Crystal, Space group, Case, Functional, Remark, Result
cubic diamond (carbon), -, "germanium-vacancy complex, spin state with total moment 2 μB for defect charge 0 and 1 μB for defect charge -1", r2SCAN meta-GGA, -, mass-weighted displacement ΔQ between the charge states (0/-1) 0.17 amu^½ Å; largest displacement of an atom between the charge states (0/-1) 0.02 Å
transition state in the aqueous cleavage of the In-O bond of [In(OH)3-OSi(OH)3]⁻ (a cluster model of a silicate of In) by OH⁻, -, "3 further explicit waters, etchant at 1 mol/L, hydrolysis; at this point: In-O breaks", ωB97M-V/SMD//B3LYP-D4, continuum solvation is poor at so high a charge, In-O Wiberg bond order (bond to the leaving group) 0.08; intrinsic atomic orbital charge on the central In 1.56 e; intrinsic atomic orbital charge on the leaving O -1.07 e
HCOOH(ads) → COOH(ads) + H(ads) on Ru(0001) at an O precoverage of 11.8 nm⁻², -, 1.02 nm² of surface per periodic cell, harmonic transition-state theory on r²SCAN+rVV10//rev-vdW-DF2, the same calculation in rev-vdW-DF2 missed its lab check on clean surfaces' barriers, "log10 of the forward rate constant in s⁻¹ (200 °C) 1.1; log10 of the forward rate constant in s⁻¹ (300 °C) 2.9; log10 of the forward rate constant in s⁻¹ (400 °C) 4.2; log10 of the backward rate constant in s⁻¹ (300 °C, per site at unit coverages) 4.9; log10 of the reaction probability per collision from the gas (300 °C, if the layer doesn't block it) -6.4"
Ni(Me-amd)2 adsorbed on Ni-terminated δ-Ni2Si(100) (axes b < a < c) precovered with 6.4 CH3 per nm², -, "1.57 nm² cell, Me-amd: N,N'-dimethylacetamidinate", rev-vdW-DF2, "this method missed its lab check on clean surfaces; the surface itself rearranges; the layer rearranges into a higher form than its reference, and a lower one may exist", adsorption energy (negative if bound) -1.71 eV; change in adsorption energy from the clean surface (positive if weaker) 2.64 eV
the aqueous reaction H2O2 + GeHF3 → H2O + GeF3(OH), -, "undissociated molecules at 1 mol/L in pure water, no explicit solvent", LC-ωPBE-D3(BJ)/SMD//B3LYP-D4, checked against only a few measurements, Gibbs energy of reaction at 25 °C -351.0 kJ/mol
Cu adatom on fcc Cu(331), -, unreconstructed, GGA-PBEsol, the same calculation in r2SCAN missed its lab check, "migration barrier (along [-110]) 0.36 eV; activation energy of diffusion, formation plus migration (along [-110]) 0.71 eV; migration barrier (across [-110]) 0.85 eV; activation energy of diffusion, formation plus migration (across [-110]) 1.20 eV"
the reaction Al(CH3CH(CH2)CH3)3* + CuI* → Al(CH3CH(CH2)CH3)3I* + Cu* on Al-terminated θ-CuAl2(001), -, -, harmonic transition-state theory on optB88-vdW//rev-vdW-DF2, "the same calculation in rev-vdW-DF2 missed its lab check on barriers; only an estimate, as no saddle converged; further bonds break past the saddle", "log10 of the forward rate constant in s⁻¹ (200 °C, per site at unit coverages) -4.6; log10 of the forward rate constant in s⁻¹ (300 °C, per site at unit coverages) -1.8; log10 of the forward rate constant in s⁻¹ (400 °C, per site at unit coverages) 0.2"
"In-Ga-Zn oxide (amorphous, 2:1:1 metal atomic ratio)", -, "O atom (bonded to 4 In; 3.29 Å from the defect) at an O vacancy holding one H (charge -1; as H on metal; the missing O was bonded to 3 In and 1 Ga; nearest metals In at 1.8 Å, In at 2.4 Å, Ga at 2.6 Å, In at 3.5 Å and In at 3.6 Å)", r2SCAN meta-GGA, "not checked against measurements; a learned potential made the glass; it may ionize in a larger cell; metals trap two of the electrons, and in HSE06 such forms are almost never as stable as charge +1; includes a lasting rearrangement of the glass; without the cell's charged background, about 0.2 eV higher per unit of positive charge; with the core hole its sign may differ", initial-state O 1s binding-energy shift (relative to its element's mean in the defect-free film) -0.23 eV; initial-state O 1s binding-energy shift (relative to the same atom without the defect) -0.21 eV
"AlCl3 adsorbate on a dried a-SiO2 slab with strained, exposed Si and 1.4 free OH groups/nm²", -, "intact molecule, surface coverage 0.69 nm^-2", rev-vdW-DF2//r²SCAN+rVV10, "the same calculation in r2SCAN+rVV10 missed its lab check; one small patch, and a learned potential made the glass; the surface is metastable, as it has a lower form; at best metastable, as a reacted form is lower in r2SCAN+rVV10", adsorption energy (against half a free Al2Cl6 molecule) -0.74 eV
zinc-blende SiGe, F-43m, "Ga on Si's site next to a vacancy of Si, an ordered alloy, net spin 0 μB at charge +1 and 1 μB at charge 0", r2SCAN meta-GGA, "the same atoms are lower as another defect; one charge would lose its carrier to a band; such barriers missed their lab check, and real ones can be far lower", Marcus capture barrier (electron capture at charge +1) 2.35 eV; classical capture barrier from the configuration-coordinate curves (hole capture at charge 0) 0.07 eV; Marcus capture barrier (hole capture at charge 0) 0.07 eV
gas-phase ion-pair formation e⁻ + SbHMe2 → SbMe2⁺ + H⁻ + e⁻, -, -, CCSD(T)//ωB97X-D3(BJ), not checked against measurements, thermochemical threshold energy at 0 K 9.57 eV
monoclinic HfO2, P21/c, "Si on Hf's site, charge 0", r2SCAN meta-GGA, -, Bader charge of Hf (one atom 3.8 Å from the defect's centre) 2.65 e
"free-standing Hf0.5Zr0.5O2 slab (parent phase: tetragonal P42/nmc, orientation: (110), cation layers: 4)", -, "Miller indices referred to a 3.6 × 3.6 × 5.2 Å cell, alternating Hf and Zr planes, 2 H2O adsorbed per 26 Å² cell on each surface", r²SCAN+rVV10, not checked against measurements; sensitive to the arrangement of H, magnitude of the difference between its faces' vacuum levels 0.00 eV
the gas-phase dissociation NbCl5(CO) → NbCl5 + CO, -, -, B2GP-PLYP-D3(BJ)//ωB97X-D3(BJ), not checked against measurements, bond dissociation energy at 0 K 0.38 eV
OH-terminated 4H-SiC(0001) (one OH per surface Si atom), -, "band of the bend of OH bonded to Si (the lower in wavenumber of 2 such; 11 modes per cell), cell covering 1.0 square nanometres", GGA-PBEsol, an idealized termination, harmonic wavenumber (intensity-weighted mean) 991 cm-1
gaseous CHBr2, -, name: dibromomethyl radical, ωB97X-D3(BJ), -, harmonic wavenumber (mode 1 of 6 in ascending order) 188 cm-1; harmonic wavenumber (mode 2 of 6 in ascending order) 350 cm-1; harmonic wavenumber (mode 3 of 6 in ascending order) 642 cm-1; harmonic wavenumber (mode 4 of 6 in ascending order) 827 cm-1; harmonic wavenumber (mode 5 of 6 in ascending order) 1203 cm-1; harmonic wavenumber (mode 6 of 6 in ascending order) 3261 cm-1